First-principles data

Crystal; Symmetry; Case; Theory; Result
Nb3S4; P63/m; Se_S center (6-fold site), 1 in 16; GFN1-xTB (tight binding); density of states within about 0.4 eV of the Fermi level 0.754 states/eV per atom
Sn8AuPd; C222; -; DFT (PBEsol); elastic Debye temperature 188.3 K
InAlPBi; Cm; -; DFT (PBE); "lattice constant a 7.592 Å; lattice constant b 4.383 Å; lattice constant c 7.561 Å; density 5.348 g/cm³; mean distance to the nearest neighbour 2.532 Å; mean distance from P to its 4 nearest neighbours 2.583 Å"
ZrTiSi4; Pmmn; (010) surface, 5.4 Å film; DFT (PBEsol); work function 4.25 eV